cubic perovskite FeO₃Sr, nonmagnetic calculation by r2SCAN meta-GGA (remark: doubtful) → density of states within about 0.4 eV of the Fermi level 1.149 states/eV per atom
HfZrCrN3 [P3m1] by AM05 → density of states within about 0.4 eV of the Fermi level 0.321 states/eV per atom, largest spin moment on one atom 2.077 μB
Co3NiSi8 [R-3m], +1% uniaxial strain along [11-20], other dimensions held by DFT (PBE) → density of states within about 0.4 eV of the Fermi level 0.284 states/eV per atom, energy relative to the unstrained cell 1.082 meV/atom, uniaxial stress, positive in tension 2.777 GPa
Li2PbGeS4 [P-421m] by DFT (PBEsol) → density of states within about 0.4 eV of the Fermi level 0.198 states/eV per atom, energy relative to the I-42m order 256.6 meV/atom
hexagonal Co₆Ge₆Mg [P6/mmm], biaxial ε∥ = -1%, (101̄0) plane by DFT-LDA → density of states within about 0.4 eV of the Fermi level 0.604 states/eV per atom
orthorhombic B₂FeNi [Imma] by DFT-LDA → density of states within about 0.4 eV of the Fermi level 0.523 states/eV per atom, spin polarisation near the Fermi level -33.24 %, largest spin moment on one atom 0.768 μB
monoclinic AlGaNSb [Pc] by PBE+D3 → density of states within about 0.4 eV of the Fermi level 0.126 states/eV per atom
W2VCrN4 [Pmm2] by DFT (PBE) → density of states within about 0.4 eV of the Fermi level 0.551 states/eV per atom
rhombohedral As₈Ge₃Sn₃ [R3̄m] by r2SCAN meta-GGA → density of states within about 0.4 eV of the Fermi level 0.510 states/eV per atom
triclinic CNZr₂ [P1̄] by DFT (PBEsol) → density of states within about 0.4 eV of the Fermi level 0.257 states/eV per atom
tetragonal CoIn₃ [P4₂/mnm] by DFT (PBEsol) → density of states within about 0.4 eV of the Fermi level 0.430 states/eV per atom
tetragonal GeNbO₈SiTi [I4̄m2] by WC → density of states within about 0.4 eV of the Fermi level 0.309 states/eV per atom, spin polarisation near the Fermi level 65.92 %, largest spin moment on one atom 0.567 μB
hexagonal AlC₂Ta₃ [P6₃/mmc] by WC → density of states within about 0.4 eV of the Fermi level 0.195 states/eV per atom
tetragonal Cl₂Co₂O₅Sr₃ [I4/mmm], uniaxially strained by -0.75% along [110] by PBE+D3(BJ) → density of states within about 0.4 eV of the Fermi level 0.574 states/eV per atom, spin polarisation near the Fermi level -67.15 %, energy relative to the unstrained cell 0.456 meV/atom, uniaxial stress, positive in tension -1.310 GPa
orthorhombic Mo₂ReSe₈W [Pmm2], biaxial ε∥ = -1%, (010) plane by optB86b-vdW → density of states within about 0.4 eV of the Fermi level 0.218 states/eV per atom
Hf6ZrN7 [C2/m] by RPBE → density of states within about 0.4 eV of the Fermi level 0.310 states/eV per atom